compound; symmetry; theory; result
K2LiIF6; P-1; r2SCAN meta-GGA; "energy above hull 83 meV/atom; cohesive energy 3.35 eV/atom; density 3.10 g/cm³; formation energy with spin-orbit coupling -2.368 eV/atom"
LiCoTiSe3; P21/m; r2SCAN meta-GGA; net magnetic moment 0.0 μB per atom
Y2Co2Cu; Immm; r2SCAN meta-GGA; "field gradient Vzz (Cu) -5.92 ×10²¹ V/m²; field gradient's asymmetry (Cu) 0.21; quadrupole coupling size (Cu) 31.5 MHz; highest NQR line (Cu) 15.9 MHz"
SrLaPt2Ga2; P-3m1; r2SCAN meta-GGA; "shear modulus 22.1 GPa; Young's modulus 60.4 GPa; Poisson ratio 0.37; density 8.90 g/cm³; hydrostatic bulk modulus 69.0 GPa; universal anisotropy index 0.43"